DFT results

## orthorhombic CaMg₂CrN₄ [Pmn2₁, No. 31]
r2SCAN meta-GGA results
mean Bader charge (Ca): 1.50 e
mean Bader charge (Mg): 1.70 e
mean Bader charge (Cr): 1.85 e
mean Bader charge (N): -1.69 e

## monoclinic Eu₂MgTcO₆ [C2/m, No. 12]
r2SCAN meta-GGA results
nearest neighbours (Tc–O): 1.96 Å
nearest neighbours (Mg–O): 2.03 Å
nearest neighbours (Eu–O): 2.37 Å